| Crystal | Symmetry | Case | Theory | Magnetization M [Bohr magnetons per atom] |
|---|---|---|---|---|
| Co4Ru3Ni | No. 115 | - | hybrid DFT (HSE06) | 1.46 |
| (110) Ga2V2O7 surface | No. 12 | film thickness 4.9 Å | hybrid DFT (HSE06) | 0.18 |